Computed values

Calculations on a neutral vacant Cd site (Va_Cd) in cadmium hafnate in R3c, rhombohedral (calculated in a cell of 70 atoms) with PBEsol (remark: doubtful: the moment doesn't fit the electron count, so bands are partly filled on this k-mesh) yield a net spin magnetic moment per cell of 0.728 μ_B and a highest spin magnetic moment among all atomic sites of 0.031 μ_B.
With HSE06@PBE, we obtain for the (001) aluminum tantalate surface in C2/m, monoclinic (12.3 Å slab) an EA of 2.30 eV.
Calculations on a neutral Mo-on-Nb antisite defect (Mo_Nb) in Al12MoNb2Ta in Pmmm, orthorhombic (calculated in a cell of 32 atoms) with r2SCAN yield a near-Fermi-level density of states (DOS, window half-width ≈ 0.4 eV) of 0.312 states/eV per atom.
Calculations on AlInScN3 in Imm2, orthorhombic with PBE yield an average volume per atom of 11.1 Å3/atom.
Calculations on an Al dopant on a Si site (Al_Si) in LuLaSi2O7 in C2, monoclinic (x_Al = 16.7%) with PBEsol yield an a-axis length of 7.050 Å, a b of 9.021 Å, a lattice parameter c of 4.757 Å, a mean dopant–neighbour distance over the 4 closest atoms of 1.759 Å and a ΔV_atom/V_atom of 0.959 %.
With PW91, we obtain for the (100) orthorhombic palladium monosilicide surface (5.6 Å slab) (remark: doubtful: it includes the strain energy of another functional's geometry) a specific surface energy of 1.43 J m⁻².
With r2SCAN, we obtain for the (110) ordered Cs0.5K0.5F surface in P4/mmm, tetragonal (11.4 Å slab) a specific surface energy of 0.10 J m⁻².
Calculations on the neutral N interstitial (N_i) in indium in I4/mmm, tetragonal (27 atoms per supercell, pure elements as reference) with PBE yield a defect formation enthalpy ΔHf of 1.28 eV.